Simulation summary

Formula	Space group	System	Method	Remark	Result
BaMnFeP<sub>2</sub>	#119	-	PBEsol	-	bulk modulus 92 GPa
Zr4AlGe7	C2	neutral Al-on-Ge antisite (site 2 of 5), 48-atom cell, from the pure elements	r2SCAN	-	formation energy -0.08 eV
TaIr	Pmma	Pt substituting for Ir (site 2 of 2), 1 in 12	r2SCAN	-	substitution energy -0.16 eV
BaPtIrGe<sub>2</sub>	#119	neutral Ir<sub>i</sub>, calculated in a cell of 25 atoms	HSE06	-	density of states within about 0.4 eV of the Fermi level 0.261 states/eV per atom
Ca<sub>2</sub>PbSnO<sub>6</sub>	-	(010) film, thickness: approx. 12 Å, indexing: ordered cell, substitution: S for outermost O	HSE12	-	ionization potential 7.63 eV
Ti3Ir2NiGaSi2	Amm2	-	optB86b-vdW	doubtful: it includes the strain energy of another functional's geometry	energy of mixing from Ti3Ir2NiGa3 and Ti3Ir2NiSi3 in the P-62m structure -12.67 meV/atom
ScHfNi	#62	(001) surface plane, slab thickness = 11.4 Å	r2SCAN	-	density of states within about 0.2 eV of the Fermi level 0.817 states/eV per atom
Ir<sub>6</sub>CoNi	#12	neutral Co<sub>Ir</sub> (next to 1 Co, 8 Ir and 3 Ni), supercell size: 32 atoms, reference: pure elements	PBEsol	-	formation energy 0.09 eV